Computed values

Compound & System & Theory & Remark & Solute segregation energy at the fracture surface, lowest-energy site of both surfaces, relative to a substitutional site in bulk Cu (negative means attraction to the surface) [eV] \\
\hline
Ca at the Σ3 symmetric tilt boundary with (111) boundary plane and [1-10] tilt axis in fcc Cu & 1 solute atom per 0.66 nm² & r2SCAN & not checked against measurements & -2.44 \\